{"compound": "cubic Al2Pt", "space_group": "Fm-3m", "system": "fluorite structure, strained along the (110) plane normal with transverse dimensions clamped", "method": "r2SCAN meta-GGA", "remark": "past the first instability in r2SCAN", "true tensile stress (at 18% tensile strain) [GPa]": 24.9, "true tensile stress (at 21% tensile strain) [GPa]": 25.9, "true tensile stress (at 24% tensile strain) [GPa]": 25.9, "true tensile stress (at 27% tensile strain) [GPa]": 25.3}
{"compound": "amorphous Ga-Zn-O with Ga:Zn = 5:1", "system": "O atom (bonded to 2 Ga and 1 Zn; 3.93 Å from the defect) at interstitial H (charge +1; as a hydroxyl; nearest metals Ga at 2.5 Å, Ga at 2.6 Å, Ga at 2.6 Å, Ga at 2.7 Å and Ga at 3.3 Å)", "method": "LAK on r2SCAN geometries", "remark": "such values missed their lab check; a learned potential made the glass; includes a lasting rearrangement of the glass", "quadrupole coupling C_Q of ¹⁷O [MHz]": 5.68}
{"compound": "CdTe", "system": "palladium at the cadmium position (Pd_Cd), M_tot = 3 μ_B at q = +1, M_tot = 2 μ_B at q = 0", "method": "r2SCAN + one-dimensional multiphonon theory with HSE06 coupling", "remark": "near or past the s-wave limit, so it only shows fast capture; such values missed their lab check badly, and real capture can be far faster", "direct multiphonon capture cross-section at 300 K (hole capture at charge 0) [cm²]": 4e-14}
{"compound": "SiHCl3* → SiCl3* + H* reaction on CO-precovered (6.2 CO/nm²) RuSi(110) of CsCl type with Ru/Si termination", "system": "0.97 nm² of surface per periodic cell", "method": "RPBE//rev-vdW-DF2", "remark": "DFT didn't follow the whole path", "energy of the transition state relative to the gas-phase reactant [eV]": 1.30}
{"compound": "the reaction HCHO* → CH2* + O* on Ru(0001) precovered with 1.3 dmpd per nm²", "system": "1.59 nm² cell, dmpd: 2,4-dimethylpentadienyl", "method": "rev-vdW-DF2", "C-O distance in the transition state (breaking bond) [Å]": 1.90, "magnitude of the transition state's imaginary frequency (rigid slab) [cm-1]": 518, "net Bader charge on the adsorbate in the transition state [e]": -0.89, "zero-point correction to the forward barrier [eV]": -0.08}
{"compound": "a-InGaZnO4 with 6.9 surface OH sites per nm²", "system": "band of the bend of OH bonded to Ga (the higher in wavenumber of 2 such; one mode per cell) at the reacting site before the step O-H* + AlMe3 → O-AlMe2* + CH4, cell covering 1.2 square nanometres", "method": "DFT (PBEsol)", "remark": "such values missed their lab check in r2SCAN+rVV10; one small patch, and a learned potential made the glass", "harmonic wavenumber [cm-1]": 1018}
{"compound": "monoclinic HfO2", "space_group": "P21/c", "system": "pair made of calcium at the hafnium position and fluorine at the oxygen position (Ca_Hf–F_O), charge 0, spin 1/2, on the O site with 3 Hf at a mean 2.08 Å, about C1 symmetry, nucleus: Hf with 7 O at 1.98 to 2.30 Å, 2.12 Å from the atom with the most spin", "method": "r2SCAN on HSE06 geometries", "remark": "this charge is never the stable one", "net spin on the atom (in its Voronoi cell) [electrons]": -0.011}
{"compound": "near-interfacial oxygen vacancy in the Al2SiO5/GaN(0001) system", "system": "2.4 Å into the amorphous Al2SiO5 from interface 1, the Ga face, (0001), of GaN against Al2SiO5, total charge +1, reaction: among the atoms of Si-H-Si, a step that breaks O-Al, O-Si, O-Al and Si-H and forms O-H, Al-O and Si-Si", "method": "r2SCAN meta-GGA", "remark": "one path at one site in one model; a more direct path may be much lower; the products have a lower arrangement; not checked against measurements", "reverse barrier [eV]": 1.79}
{"compound": "solid Cr(C4H6)(CO)4 (C4H6 has SMILES C=CC=C)", "system": "molecular crystal, space group P-1, Z = 2 in the primitive cell", "method": "PBE0-D4//rev-vdW-DF2", "remark": "the same calculation in rev-vdW-DF2 missed its lab check on differences between like compounds", "static sublimation energy (no vibrations) [kJ/mol]": 81.1, "sublimation enthalpy at 298 K [kJ/mol]": 75.5, "D4 dispersion part of the static sublimation energy [kJ/mol]": 80.1}
{"compound": "4H-SiC", "space_group": "P63mc", "system": "interstitial Ru, net spin 1 μB at charge -1 and 0 μB at charge -2", "method": "r2SCAN meta-GGA", "mass-weighted displacement ΔQ between the charge states (-1/-2) [amu^½ Å]": 2.95, "largest displacement of an atom between the charge states (-1/-2) [Å]": 0.33}
{"compound": "tellurium-doped 4H-SiC (P6_3mc) with [Te_C] = 7.6×10²⁰ cm⁻³ (1.56% of that sublattice)", "system": "periodic dopant array (neutral), hexagonal site, first shell 4 Si, lattice not relaxed for doping (undoped r2SCAN), Cs point group at the site, without SOC", "method": "TASK on r2SCAN geometries", "remark": "not checked against measurements; another form is close in energy, and other methods may prefer it", "shift on doping of the lowest level into which the conduction band edge splits [eV]": -1.100, "spectral weight of the lowest level into which the conduction band edge splits [%]": 13, "shift on doping of the second-lowest level into which the conduction band edge splits [eV]": -0.098, "spectral weight of the second-lowest level into which the conduction band edge splits [%]": 16, "shift on doping of the third-lowest level into which the conduction band edge splits [eV]": -0.013, "spectral weight of the third-lowest level into which the conduction band edge splits [%]": 63}
{"compound": "gaseous InMe2(Me-amd)", "system": "name: (N,N'-dimethylacetamidinato)dimethylindium", "method": "G0W0@ωB97X-D3(BJ)//ωB97X-D3(BJ)", "binding energy of occupied level 1 (counted from the highest, with levels of like energy grouped) [eV]": 7.8}